Computed values

orthorhombic KBiZrS4 in Pmma by r2SCAN+rVV10 => formation energy -1.31 eV per atom
MgO2 in Pa-3 by PBE0 => net magnetic moment 0.00 μB per atom
ilmenite-type CuVO3 in R-3 by HSE06 => calculated band gap 1.43 eV
trigonal bismuth telluride bromide in P3m1 by r2SCAN+D3 => density 6.55 g/cm³, energy above competing phases -37 meV/atom [experimental value: density 6.65 g/cm³ (experimental density)]